Within LDA, ordered Sn0.0625Ge0.75Si0.1875 (P3m1) is found to have a volume of 22 Å3/atom.